Calculated properties

ωB97X-D3(BJ) run on gaseous V(NEtMe)4, name: tetrakis(ethylmethylamido)vanadium finished: zero point energy (ZPE) = 12.100 eV
rev-vdW-DF2 run on solid Al(C17H32N3)(Me)2 (C17H32N3 has SMILES CCN(CC)C(=NC1CCCCC1)[N-]C1CCCCC1), molecular crystal, space group C2/c, 2 formula units per primitive cell finished: ρ_calc = 1.094 g/cc, lattice repeat distance along the unique axis = 10.434 Å, wavenumber of the lowest-lying optical phonon at the Brillouin zone center = 24 cm^-1
B3LYP-D4/C-PCM run on Mo–O bond cleavage in MoO2(OH)-OMoO2OH (a cluster model of MoO3) by H3PO4 in aqueous solution, 3 further explicit waters, etchant at 1 mol/L, a path on which the metal first binds the new group (remark: this method missed its lab check; the metal has fewer neighbors than in many solids, so may react far more easily than its film; the metal may hold too few waters; ωB97M-V's barriers on metals are below measured ones; forms with a further bridge, which can be much lower, were left out) finished: Gibbs free energy increase at 25 °C between the two points that define the ωB97M-V barrier = 3.1 kJ/mol
r²SCAN + one-dimensional multiphonon theory with HSE06 coupling run on 4H-SiC, carbon divacancy, on the hexagonal site of C and the quasi-cubic site of C, net spin 0 μB at charge +2 and 1 μB at charge +1 (remark: such values missed their lab check badly, and real capture can be far faster) finished: direct nonradiative multiphonon hole capture cross section at T = 300 K, initial charge state +1 = 5.5e-18 cm²
r²SCAN run on low-density a-InGaZnO4 model with ρ = 4.75 g·cm⁻³, In atom (bonded to 5 O; 3.41 Å from the defect) at an O vacancy (charge +2; the missing O was bonded to 2 In and 1 Ga; nearest metals Ga at 1.7 Å, In at 2.5 Å, In at 2.7 Å, Zn at 3.1 Å and In at 3.4 Å) (remark: such values missed their lab check, which had only other elements; a learned potential made the glass) finished: ¹¹⁵In quadrupolar coupling constant C_Q = -176 MHz, quadrupolar asymmetry = 0.72
rev-vdW-DF2 run on CHCHCCH_ads on rhodium (111) (remark: this method missed its lab check) finished: formation energy (reference species: CH4(g), H2(g)) = 3.82 eV
RPBE//rev-vdW-DF2 run on elementary step SiH(CH3)2* + * → SiHCH3* + CH3* on Ru(0001) finished: ETS − EIS, with the adsorbed reactant as initial state = 0.45 eV
optB88-vdW//r²SCAN+rVV10 run on methylated a-SiO2 (SiOCH model) with 2.8 Si-CH3 and 1.4 OH per nm², reaction O-H* + Ru(chd)(CO)3 → O-Ru(CO)3(chd·H)* (Ru(chd)(CO)3 = tricarbonyl(1,3-cyclohexadiene)ruthenium) at a full inhibitor layer of (dimethylamino)trimethylsilane (bound by SiMe3(NMe2) + H* → SiC3H9* + C2H7N; 0.7 per nm²), 1.45 nm² cell (remark: not checked against measurements; from a constrained structure, not a true saddle; one patch of a glass that a learned potential made; the slab may have a lower form) finished: ΔE‡ relative to the separated reactants = 3.12 eV, activation barrier from the adsorbed state = 3.96 eV, ETS(inhibited) − ETS(uninhibited), each at its best site = 2.75 eV
r²SCAN run on C segregant at the N-terminated Ru(0001)/TiN(111) coincidence interface, most stable interstitial site, one solute atom per 1.01 nm², matched at 16:13 surface cells, rotated by 13.9°, TiN strained by 0.3% and 0.3% (remark: not checked against measurements; an idealized interface, with no sites tried inside the TiN) finished: ΔE_seg from a bulk Ru interstitial site (negative = attractive) = -0.33 eV
HSE06-D3(BJ)//r²SCAN+rVV10 run on Si(111) surface with H termination, neutral Ge atom on Si's site, 1.15 nm² cell (remark: r2SCAN+rVV10 missed its lab check) finished: segregation energy from the eighth atomic layer to the top atomic layer (negative if favourable) = 0.12 eV, segregation energy from the eighth atomic layer to the second atomic layer (negative if favourable) = 0.01 eV, segregation energy from the eighth atomic layer to the third atomic layer (negative if favourable) = 0.00 eV, segregation energy from the eighth atomic layer to the fourth atomic layer (negative if favourable) = 0.00 eV
HSE06 on r²SCAN+rVV10 geometries run on polar orthorhombic (Pca21) HfO2 with Ca on 3.12% of the cation sites, compensating vacancies on 1.56% of the O sites and uncompensated vacancies on 1.56% of the O sites, stress-free, one quasi-random Hf31CaO62 cell, uniform polarization reversal through the tetragonal structure finished: calculated band gap (at the transition state) = 2.60 eV
scalar-relativistic CCSD(T) run on neutral Mg atom interacting with a neutral Nb atom in vacuum, lowest electronic state found, relative to the separate atoms (remark: not checked against measurements) finished: interaction potential at an internuclear distance of 0.9 Å = 142.0 eV, interaction potential at an internuclear distance of 1 Å = 97.54 eV, interaction potential at an internuclear distance of 1.1 Å = 66.18 eV, interaction potential at an internuclear distance of 1.2 Å = 44.52 eV, interaction potential at an internuclear distance of 1.3 Å = 29.95 eV, interaction potential at an internuclear distance of 1.4 Å = 20.33 eV
optB88-vdW//rev-vdW-DF2 run on CH3C(C)CH2(a) → CH3C(C)CH(a) + H(a) on the Al-terminated (100) face of RuAl (remark: the same calculation in rev-vdW-DF2 missed its lab check) finished: ETS − EIS, with the adsorbed reactant as initial state = 1.35 eV
r²SCAN + Boltzmann transport run on MnP-type PtSi(010) with one adsorbed C atom per cell, 134 Å² surface cell (remark: this method missed its lab check on pure metals) finished: 1 - p (0 for a specular surface) = 0.751, direction-averaged (ρ − ρ_bulk)·d per surface of a thick film = 21.87 μΩ cm nm, thickness-normalized surface resistivity contribution, Δρ·t per surface, thick film, [100] current direction = 23.36 μΩ cm nm, thickness-normalized surface resistivity contribution, Δρ·t per surface, thick film, [001] current direction = 20.35 μΩ cm nm, effective diffuse-scattering area per defect = 59.4 Å², resistivity-thickness product increment from surface defects, per unit areal density (1 nm⁻²), referenced to the clean surface = 17.30 μΩ cm nm
PBEsol on r²SCAN geometries run on GaSb in F-43m, (111) CTB, a rotation twin, under 2% tensile biaxial strain in the plane finished: change in electron potential energy across the fault in the direction of the cation face = -0.001 eV
r²SCAN+rVV10 run on hydroxylated monoclinic HfO2(001), with 7.6 bridging OH per nm², reaction O-HfCl3* + H2O → O-HfCl2(OH)* + HCl (co-reactant's ligand exchange; following O-H* + HfCl4 → O-HfCl3* + HCl; the grafted Hf is bonded to two O and one OH of the surface; one surface proton has also moved), 1.06 nm² cell (remark: not checked against measurements) finished: pre-reaction adsorption energy, negative when bound = -1.24 eV, reaction energy ΔE, separated reactants → separated products = 0.36 eV, best-site reaction energy including product desorption, from separated reactants to separated products (best of the sites found) = -0.10 eV